[r2SCAN+rVV10] Si0.5Ge0.5(100)-(2×1), with one H on each dimer atom, etch step (*Ge)2Ge(OH)2 + H2O(g) + H2O(g) → (*Ge)Ge(OH)3 + *GeH + H2O(g) (H2O breaking the Ge-Ge back bond, with a second H2O as the proton's relay; once the site has reacted with 1 H2O), 1.22 nm² cell (remark: one random arrangement of the alloy): lower bound on the transition state's imaginary frequency = 840 cm-1
[r2SCAN+rVV10] OH-terminated α-quartz SiO2(0001) (9.7 geminal silanols/nm²), etch step (*O)2Si(OH)2 + HCl(g) + H2O(g) → (*O)2SiCl(OH) + H2O(g) + H2O(g) (HCl replacing OH, with H2O as the proton's relay), 1.44 nm² cell (remark: the saddle covers only a later part of the step): lower bound on the transition state's imaginary frequency = 69 cm-1